SO2 adsorbed on Si(100)-(2×1) with one OH and one H per dimer, all OH on the same side of the row (molecular adsorbate, areal density 0.85 nm⁻²) was studied in HSE06-D3//r²SCAN+rVV10 (remark: not checked against measurements; at best metastable, as a reacted form is lower in r2SCAN+rVV10), where its adsorption energy (negative if bound) equals -0.54 eV.

A hafnium–vacancy defect pair (Hf_{Si}–V_{O}) in alpha-quartz SiO2 in P3221, #154 (total spin moment of 0 μB in the 0 charge state and 1 μB in the -1 charge state) was studied in HISS (remark: the same atoms are lower as another defect), where its mass-weighted displacement ΔQ between the charge states (0/-1) equals 2.30 amu^½ Å and its largest displacement of an atom between the charge states (0/-1) equals 0.19 Å.